- Ta6NbPd [Cmmm, No. 65]: r²SCAN plasma frequency 4.55 eV, rms Fermi velocity 4.06 ×10⁵ m/s, resistivity times mean free path 10.9 ×10⁻¹⁶ Ω m², lowest plasma frequency 3.71 eV, highest plasma frequency 5.33 eV, resistivity times mean free path along best axis 8.70 ×10⁻¹⁶ Ω m²
- TlCa3I8 [R-3m, No. 166]: r²SCAN+rVV10 plasma frequency 1.23 eV, rms Fermi velocity 2.65 ×10⁵ m/s, resistivity times mean free path 88.6 ×10⁻¹⁶ Ω m², lowest plasma frequency 0.93 eV, highest plasma frequency 1.36 eV, resistivity times mean free path along best axis 73.9 ×10⁻¹⁶ Ω m²
- Ti2Ni3CuAl2 [P3m1, No. 156]: r²SCAN plasma frequency 3.04 eV, rms Fermi velocity 3.60 ×10⁵ m/s, resistivity times mean free path 20.0 ×10⁻¹⁶ Ω m², lowest plasma frequency 1.74 eV, highest plasma frequency 3.51 eV, resistivity times mean free path along best axis 15.2 ×10⁻¹⁶ Ω m²
- La2AgZn5 [Cmcm]: r²SCAN plasma frequency 3.08 eV, rms Fermi velocity 3.30 ×10⁵ m/s, resistivity times mean free path 18.4 ×10⁻¹⁶ Ω m², lowest plasma frequency 2.13 eV, highest plasma frequency 3.71 eV, resistivity times mean free path along best axis 12.9 ×10⁻¹⁶ Ω m²
- TiW2 [P-3m1]: r²SCAN plasma frequency 5.24 eV, rms Fermi velocity 4.66 ×10⁵ m/s, resistivity times mean free path 9.39 ×10⁻¹⁶ Ω m², lowest plasma frequency 5.20 eV, highest plasma frequency 5.34 eV, resistivity times mean free path along best axis 8.58 ×10⁻¹⁶ Ω m²
- PaPu2F12 [C2/m, No. 12]: r²SCAN+U plasma frequency 0.13 eV, rms Fermi velocity 0.11 ×10⁵ m/s, resistivity times mean free path 353 ×10⁻¹⁶ Ω m², lowest plasma frequency 0.10 eV, highest plasma frequency 0.15 eV, resistivity times mean free path along best axis 271 ×10⁻¹⁶ Ω m²
- Pd4PtAgAu2 [P4/mmm, No. 123]: r²SCAN plasma frequency 5.07 eV, rms Fermi velocity 4.40 ×10⁵ m/s, resistivity times mean free path 10.8 ×10⁻¹⁶ Ω m², lowest plasma frequency 4.86 eV, highest plasma frequency 5.18 eV, resistivity times mean free path along best axis 9.97 ×10⁻¹⁶ Ω m²
- quaternary Heusler MnFeCoGa: r²SCAN plasma frequency 2.13 eV, rms Fermi velocity 2.19 ×10⁵ m/s, resistivity times mean free path 24.6 ×10⁻¹⁶ Ω m²
- V5Mo2 [C2/m, No. 12]: r²SCAN plasma frequency 5.01 eV, rms Fermi velocity 3.44 ×10⁵ m/s, resistivity times mean free path 7.55 ×10⁻¹⁶ Ω m², lowest plasma frequency 4.90 eV, highest plasma frequency 5.11 eV, resistivity times mean free path along best axis 7.25 ×10⁻¹⁶ Ω m²
- CuAgIn [Pnma, No. 62]: r²SCAN plasma frequency 7.03 eV, rms Fermi velocity 11.9 ×10⁵ m/s, resistivity times mean free path 12.3 ×10⁻¹⁶ Ω m², lowest plasma frequency 6.38 eV, highest plasma frequency 7.34 eV, resistivity times mean free path along best axis 11.4 ×10⁻¹⁶ Ω m²
- Pt2RhGa [P4/mmm]: r²SCAN plasma frequency 5.64 eV, rms Fermi velocity 5.20 ×10⁵ m/s, resistivity times mean free path 8.33 ×10⁻¹⁶ Ω m², lowest plasma frequency 5.10 eV, highest plasma frequency 5.90 eV, resistivity times mean free path along best axis 7.82 ×10⁻¹⁶ Ω m²
- Ni9Sn2Te [P4/mmm, No. 123]: r²SCAN plasma frequency 2.78 eV, rms Fermi velocity 2.49 ×10⁵ m/s, resistivity times mean free path 17.1 ×10⁻¹⁶ Ω m², lowest plasma frequency 1.91 eV, highest plasma frequency 3.12 eV, resistivity times mean free path along best axis 13.4 ×10⁻¹⁶ Ω m²
- NdMgCu4 [F-43m, No. 216]: r²SCAN plasma frequency 4.41 eV, rms Fermi velocity 5.28 ×10⁵ m/s, resistivity times mean free path 13.7 ×10⁻¹⁶ Ω m²
- CaLaFe2O6 [P21/m, No. 11]: r²SCAN+U plasma frequency 0.85 eV, rms Fermi velocity 2.54 ×10⁵ m/s, resistivity times mean free path 184 ×10⁻¹⁶ Ω m², lowest plasma frequency 0.29 eV, highest plasma frequency 1.19 eV, resistivity times mean free path along best axis 102 ×10⁻¹⁶ Ω m²
- Y2CuZn [Fm-3m]: r²SCAN plasma frequency 4.41 eV, rms Fermi velocity 4.73 ×10⁵ m/s, resistivity times mean free path 12.7 ×10⁻¹⁶ Ω m²
- La4MgZn2 [R-3m, No. 166]: r²SCAN plasma frequency 2.54 eV, rms Fermi velocity 2.72 ×10⁵ m/s, resistivity times mean free path 22.2 ×10⁻¹⁶ Ω m², lowest plasma frequency 2.37 eV, highest plasma frequency 2.62 eV, resistivity times mean free path along best axis 20.8 ×10⁻¹⁶ Ω m²